Simulation summary

* Mg2CdHgSe4 (P3m1): HSEsol computed smallest direct gap 1.291 eV
* La6Sc3Pd2Ir10Sb9 (P2), dopants far apart: optPBE-vdW (remark: doubtful: it includes the strain energy of another functional's geometry) interaction energy of the pair (negative for attraction) 0.273 eV